{"formula": "magnesium oxide (MgO)", "case": "Hg_Mg defect, charge +2, spin 1, about Oh symmetry, nucleus: Mg with 6 O at 2.05 to 2.16 Å, 3.05 Å from the atom with the most spin, mean of 12 alike", "xc": "r2SCAN on HSE06 geometries", "remark": "the isotropic part lacks core polarization", "A_iso(²⁵Mg) [MHz]": 0.53, "b(²⁵Mg) = (A∥ − a)/2 [MHz]": -0.06}